CH3CHCH on the Al-terminated (110) surface of Al3Ta / rev-vdW-DF2 / minimum bond length from adsorbed-species carbon to surface aluminum 2.04 Å / C–H bond distance in the adsorbate 1.10 Å / maximum C–C bond distance in the adsorbate 1.50 Å
CH3N(CH2)CH3 on the Al-terminated (110) surface of Al3Ti / rev-vdW-DF2 / minimum bond length from adsorbed-species carbon to surface aluminum 2.06 Å / minimum bond length from adsorbed-species nitrogen to surface aluminum 2.07 Å / d_max(C-N) within the adsorbate 1.51 Å
CF3/NiAl(110), clean surface, undissociated, 1.08 molecules/nm² / r²SCAN+rVV10 (remark: at best metastable, as a reacted form is lower in r2SCAN+rVV10) / min. d(C–Al), adsorbate C to surface Al 2.08 Å / maximum adsorption-induced C–F bond length change 0.050 Å
CF2 adsorption complex on OH-covered amorphous Al2O3, with 7.2 OH groups/nm², undissociated, 0.90 molecules/nm² / r²SCAN+rVV10 (remark: one small patch, and a learned potential made the glass; the surface is metastable, as it has a lower form; at best metastable, as a reacted form is lower in r2SCAN+rVV10; a bond of the surface opens) / min. d(C–Al), adsorbate C to surface Al 2.00 Å / min. d(C–O), adsorbate C to surface O 1.37 Å / maximum adsorption-induced C–F bond length change 0.099 Å
chd adsorbed on Al-terminated RuAl(100), chd: 1,3-cyclohexadiene / rev-vdW-DF2 / minimum bond length from adsorbed-species carbon to surface aluminum 2.09 Å / maximum C–C bond distance in the adsorbate 1.54 Å
CH2/RhAl(110) with mixed Al/Rh termination / rev-vdW-DF2 / minimum bond length from adsorbed-species carbon to surface aluminum 2.13 Å / minimum bond length from adsorbed-species carbon to surface rhodium 2.16 Å / d_max(C-H) within the adsorbate 1.12 Å
CH3CH adsorbed on the Al-terminated (110) surface of γ-TiAl / rev-vdW-DF2 / minimum bond length from adsorbed-species carbon to surface aluminum 2.20 Å / minimum bond length from adsorbed-species carbon to surface titanium 2.26 Å / minimum bond length from adsorbed-species hydrogen to surface titanium 1.92 Å / d_max(C-H) within the adsorbate 1.16 Å / C–C bond length in the adsorbate 1.55 Å
star-C4 adsorbed on Al-terminated θ-CuAl2(001), star-C4: three bare carbon atoms around a fourth / rev-vdW-DF2 (remark: the surface itself rearranges) / minimum bond length from adsorbed-species carbon to surface aluminum 1.93 Å / minimum bond length from adsorbed-species carbon to surface copper 2.12 Å / maximum C–C bond distance in the adsorbate 1.50 Å
CH2CHCHC adsorbed on Al/Sc-terminated Al3Sc(111) / rev-vdW-DF2 / minimum bond length from adsorbed-species carbon to surface aluminum 1.98 Å / minimum bond length from adsorbed-species carbon to surface scandium 2.29 Å / maximum C–C bond distance in the adsorbate 1.47 Å / d_max(C-H) within the adsorbate 1.11 Å
CHCCHC adsorbed on Al/Ir-terminated IrAl(110) / rev-vdW-DF2 / minimum bond length from adsorbed-species carbon to surface aluminum 1.97 Å / minimum bond length from adsorbed-species carbon to surface iridium 2.07 Å / maximum C–C bond distance in the adsorbate 1.45 Å / C–H bond distance in the adsorbate 1.10 Å